Calculated properties

Crystal  Case  Theory  Remark  Force pulling the departing fragment back (at 16.85 fs) [eV/Å]  Force pulling the departing fragment back (at 34.72 fs) [eV/Å]  Force pulling the departing fragment back (at 55.72 fs) [eV/Å]  Force pulling the departing fragment back (at 82.72 fs) [eV/Å]  Force pulling the departing fragment back (at 109.72 fs) [eV/Å]  Force pulling the departing fragment back (at 147.46 fs) [eV/Å]
m-HfO2(-111) (bare, then O exchanged for 2 F, 10.7/nm²)  recoil ejection of HfF2 from the surface, outward normal recoil of the entire HfF2 group, E = 10.88 eV (4 Hf-F bonds to the substrate, Hf depth 1.63 Å from the topmost atom), 1.31 nm² lateral cell, 0 K, 1 trajectory, ejected fragment = kicked atoms + ligands carried along − any that split off  r2SCAN molecular dynamics  may be off, as the trajectory didn't conserve energy well  3.51  4.38  4.69  1.32  2.93  -2.04